DFT results

crystal, symmetry, case, theory, remark, result
ordered Si₀.₅Ge₀.₅N, Pmn2₁, -, PBEsol, -, average high-frequency dielectric constant 5.789; directionally averaged long-wavelength refractive index 2.406
Be2Zn3CdSe2S2Te2, P1, -, PBEsol, -, average high-frequency dielectric constant 7.337; directionally averaged long-wavelength refractive index 2.709
GaAlSe₃, Cc, -, PBEsol, doubtful, average high-frequency dielectric constant 7.192; directionally averaged long-wavelength refractive index 2.682
CsRbLa2O4, P-6m2, -, N12, -, average high-frequency dielectric constant 3.831; directionally averaged long-wavelength refractive index 1.957; refractive index difference n_e − n_o -0.126
Cd2SeTe, P3m1, -, r2SCAN+D3(BJ), doubtful, average high-frequency dielectric constant 6.999; directionally averaged long-wavelength refractive index 2.646
FrLuSe2, P63/mmc, -, HLE16, -, average high-frequency dielectric constant 4.427; directionally averaged long-wavelength refractive index 2.104; refractive index difference n_e − n_o -0.114
BaSrI₃Cl, R3m, -, r²SCAN, -, average high-frequency dielectric constant 3.344; directionally averaged long-wavelength refractive index 1.829; refractive index difference n_e − n_o -0.004
AgCd₂InS₄, I4̄2m, "(001) plane strained biaxially by -4.5%, remaining dimensions unchanged", PBEsol, doubtful, average high-frequency dielectric constant 7.313; directionally averaged long-wavelength refractive index 2.704
Ca2OsO6, P-3, on the lattice of Sr2OsO6, EV93, doubtful, average high-frequency dielectric constant 6.929; directionally averaged long-wavelength refractive index 2.632
Cd3ZnS3Te, R3m, -, PBEsol, doubtful, average high-frequency dielectric constant 7.303; directionally averaged long-wavelength refractive index 2.702
CuZn2AlTe4, I-42m, -, PBEsol, doubtful, average high-frequency dielectric constant 9.622; directionally averaged long-wavelength refractive index 3.102
BeHgCdS₃, Imm2, -, PBEsol, doubtful, average high-frequency dielectric constant 7.287; directionally averaged long-wavelength refractive index 2.699
Sc₄LaBi₃O₁₂, P1, -, PBEsol, -, average high-frequency dielectric constant 5.772; directionally averaged long-wavelength refractive index 2.402
AlB₂N₂P, I4̄m2, -, PBEsol, doubtful, average high-frequency dielectric constant 7.477; directionally averaged long-wavelength refractive index 2.734
Zn2CdTeO6, R3, -, PBEsol, doubtful, average high-frequency dielectric constant 4.927; directionally averaged long-wavelength refractive index 2.220
ordered In₀.₅Al₀.₅S, C2/c, keeping the InAlSe₂ lattice, PBEsol, doubtful, average high-frequency dielectric constant 7.947; directionally averaged long-wavelength refractive index 2.819